First-principles data

HfF₄ (100), ligand transfer F* + AlCl3 → Cl* + AlFCl2, which hands Cl to a top Hf atom (originally bonded to 6 F), lateral cell area of 1.52 nm²
functional: r2SCAN+rVV10
length of the new Cl-Hf bond in the product: 2.30 Å